DFT results

[PBE] cubic ReTe2 in Pa-3, (110) surface plane, d_slab = 9.2 Å: density of states within about 0.2 eV of the Fermi energy = 0.691 states/eV per atom
[rVV10] AlB5N6 in Cm, neutral B vacancy (site 5 of 5), 36-atom cell: mean radial shift ⟨Δr⟩ of the defect's first neighbours (negative if inward) = 0.138 Å, maximum host-atom displacement Δr_max = 0.234 Å